Within scalar-relativistic r²SCAN, a two-atom system of uncharged S and Kr in free space (lowest-lying state found, rV(r)/(Z_1Z_2) in atomic units) (remark: not checked against measurements) is found to have an interatomic screening function at 3 Å separation of 2.57e-05 and an interatomic screening function at 3.25 Å separation of 2.74e-06.

a two-atom system of uncharged Mg and Al in free space (lowest-lying state found, rV(r)/(Z_1Z_2) in atomic units) was studied in scalar-relativistic r²SCAN (remark: not checked against measurements), where its interatomic screening function at 0.8 Å separation equals 0.0357, its interatomic screening function at 0.9 Å separation equals 0.0255, its interatomic screening function at 1 Å separation equals 0.0190, its interatomic screening function at 1.1 Å separation equals 0.0146, its interatomic screening function at 1.2 Å separation equals 0.0116 and its interatomic screening function at 1.3 Å separation equals 0.00935.